DFT results

LDA predicts that Ge substituting for Ga (site 2 of 4) in Ga2SeS (P-6m2) (1 in 24) (remark: doubtful) has a net spin magnetisation per cell of 0.237 Bohr magnetons and a maximum atom-resolved spin moment of 0.033 Bohr magnetons.
PBEsol predicts that selenium at the iodine position (Se_I) in Cs₂CaCl₂I₂ (I4/mmm, #139) (on 1 of 10 sublattice sites) has a net spin magnetisation per cell of 1 Bohr magnetons and a maximum atom-resolved spin moment of 0.681 Bohr magnetons.
HSE06 predicts that a neutral germanium vacancy defect (Vac_Ge) (site 6 of 11) in ordered Sn₀.₁₈₇₅Ge₀.₆₈₇₅Si₀.₁₂₅ (P3m1, #156) (48-atom supercell) (remark: doubtful) has a net spin magnetisation per cell of 0.005 Bohr magnetons.
r²SCAN predicts that tungsten at the silver position (W_Ag) in wurtz-stannite Ag₂CdGeS₄ (on 1 of 8 sublattice sites) has a net spin magnetisation per cell of 1 Bohr magnetons and a maximum atom-resolved spin moment of 0.552 Bohr magnetons.
r2SCAN+rVV10 predicts that vanadium at the silicon position in thortveitite (scandium disilicate) (C2/m, #12) (on 1 of 8 sublattice sites) has a net spin magnetisation per cell of 1 Bohr magnetons and a maximum atom-resolved spin moment of 0.779 Bohr magnetons.
r²SCAN gives arsenic at the tellurium position (As_Te) (next to 4 Hg) in HgZnSTe (P4̄m2, #115) (on 1 of 8 sublattice sites) (remark: doubtful) a net spin magnetisation per cell of 0.365 Bohr magnetons and a maximum atom-resolved spin moment of 0.096 Bohr magnetons.
HSE06 gives lithium at the tungsten position (Li_W) in tetragonal tungsten trioxide (P4/ncc, #130) (on 1 of 8 sublattice sites) (remark: doubtful) a net spin magnetisation per cell of 2.999 Bohr magnetons.
optPBE-vdW gives lutetium at the strontium position (Lu_Sr) in LiSrP (P6̄m2, #187) (on 1 of 8 sublattice sites) (remark: doubtful: the moment doesn't fit the electron count, so bands are partly filled on this k-mesh) a net spin magnetisation per cell of 0.851 Bohr magnetons and a maximum atom-resolved spin moment of 0.040 Bohr magnetons.
r²SCAN gives arsenic at the tellurium position (As_Te) (next to 1 Ag and 3 Mn) in NaAgMnTe₂ (P3m1, #156) (on 1 of 12 sublattice sites) (remark: not the ground state) a net spin magnetisation per cell of 29.01 Bohr magnetons and a maximum atom-resolved spin moment of 4.527 Bohr magnetons.
r2SCAN+rVV10 predicts that manganese at the tantalum position (Mn_Ta) in tantalum phosphide (I4₁md, #109) (on 1 of 18 sublattice sites) (remark: doubtful: the moment doesn't fit the electron count, so bands are partly filled on this k-mesh) has a net spin magnetisation per cell of 2.772 Bohr magnetons and a maximum atom-resolved spin moment of 3.345 Bohr magnetons.
BEEF-vdW gives manganese at the indium position (Mn_In) in indium arsenide (Mn doping level: 12.5%) a net spin magnetisation per cell of 3.969 Bohr magnetons and a maximum atom-resolved spin moment of 3.888 Bohr magnetons.
PBEsol gives silicon at the boron position (Si_B) in Ba₂MgB₂O₆ (R3̄m, #166) (Si doping level: 25%) a net spin magnetisation per cell of 0.997 Bohr magnetons and a maximum atom-resolved spin moment of 0.170 Bohr magnetons.
BLYP predicts that molybdenum at the aluminum position (Mo_Al) in magnesium aluminate spinel (Fd3̄m, #227) (on 1 of 16 sublattice sites) has a net spin magnetisation per cell of 3 Bohr magnetons.
r²SCAN predicts that lead at the aluminum position (Pb_Al) in sodalite-type tetracalcium trialuminate (on 1 of 12 sublattice sites) has a net spin magnetisation per cell of 1 Bohr magnetons and a maximum atom-resolved spin moment of 0.161 Bohr magnetons.
MS1 predicts that antimony at the selenium position (Sb_Se) (next to 1 La, 3 Na and 2 Y) in Na₂LaYSe₄ (P2/m, #10) (on 1 of 16 sublattice sites) has a net spin magnetisation per cell of 1 Bohr magnetons and a maximum atom-resolved spin moment of 0.269 Bohr magnetons.
r2SCAN+rVV10 predicts that nitrogen at the oxygen position (N_O) (3-fold site) in cobalt sulfate (Pnma, #62) (on 1 of 32 sublattice sites) (remark: not the ground state) has a net spin magnetisation per cell of 25 Bohr magnetons and a maximum atom-resolved spin moment of 2.795 Bohr magnetons.
PBEsol+SOC gives a neutral aluminum vacancy defect (Vac_Al) (site 2 of 3) in In₄GaAl₃N₈ (Cm, #8) (32-atom supercell) (remark: doubtful: the cell, or its vacuum, may be too small for this result) a net spin magnetisation per cell of 0.999 Bohr magnetons and a maximum atom-resolved spin moment of 0.470 Bohr magnetons.
PBEsol predicts that silver at the aluminum position (Ag_Al) in B1 aluminum nitride (on 1 of 27 sublattice sites) (remark: doubtful: the moment doesn't fit the electron count, so bands are partly filled on this k-mesh) has a net spin magnetisation per cell of 1.45 Bohr magnetons and a maximum atom-resolved spin moment of 0.456 Bohr magnetons.
PBEsol gives a neutral fluorine vacancy defect (Vac_F) (site 2 of 2) in CsRb₂BiF₆ (R3, #146) (40-atom supercell) a net spin magnetisation per cell of 1 Bohr magnetons and a maximum atom-resolved spin moment of 0.159 Bohr magnetons.
HSE06 predicts that aluminum at the lead position (Al_Pb) in Ni₂PbPtO₆ (R3, #146) (on 1 of 4 sublattice sites) has a net spin magnetisation per cell of 1 Bohr magnetons and a maximum atom-resolved spin moment of 1.717 Bohr magnetons.
PBEsol predicts that copper at the mercury position (Cu_Hg) in mercury selenide (P4₂/mnm, #136) (on 1 of 16 sublattice sites) (remark: doubtful) has a net spin magnetisation per cell of 0.354 Bohr magnetons and a maximum atom-resolved spin moment of 0.074 Bohr magnetons.
r2SCAN+D4 predicts that a neutral nitrogen vacancy defect (Vac_N) (next to 4 Al) in GaAl₂N₃ (P31m, #157) (36-atom supercell) has a net spin magnetisation per cell of 1 Bohr magnetons and a maximum atom-resolved spin moment of 0.053 Bohr magnetons.
rev-vdW-DF2 gives Ta substituting for Pt in 1T-PtS2 (P-3m1) (1 in 9) (remark: doubtful: the moment doesn't fit the electron count, so bands are partly filled on this k-mesh) a net spin magnetisation per cell of 0.627 Bohr magnetons and a maximum atom-resolved spin moment of 0.153 Bohr magnetons.
r2SCAN+rVV10 gives niobium at the molybdenum position (Nb_Mo) in V₂WMoTe₈ (P3m1, #156) (on 1 of 4 sublattice sites) (remark: doubtful: the moment doesn't fit the electron count, so bands are partly filled on this k-mesh) a net spin magnetisation per cell of 7.667 Bohr magnetons and a maximum atom-resolved spin moment of 1.254 Bohr magnetons.